DFT results

r2SCAN run on Sr2NiNbO6 [I4/m] (remark: the magnetic order is undecided) finished: magnetic moment per atom = 0.00 μ_B/atom
r2SCAN+rVV10 run on Ba5Hg3O [I4/mcm] finished: magnetic moment per atom = 0.01 μ_B/atom
r2SCAN run on Ti6CN5 [C2/m] finished: magnetic moment per atom = 0.00 μ_B/atom
r2SCAN run on Na2TiN2 [C2/c] finished: magnetic moment per atom = 0.00 μ_B/atom
r2SCAN run on Ra7H12Cl2 [P-6] finished: magnetic moment per atom = 0.00 μ_B/atom
r2SCAN run on Dy3Ni6Si2 [Im-3m] (remark: 4f moments left out) finished: magnetic moment per atom = 0.00 μ_B/atom
r2SCAN+rVV10 run on MgAl2Te2S2 [R-3m] finished: magnetic moment per atom = 0.00 μ_B/atom
HSE06 run on Cu3Ga3Si5P8S4 [I-4] finished: magnetic moment per atom = 0.00 μ_B/atom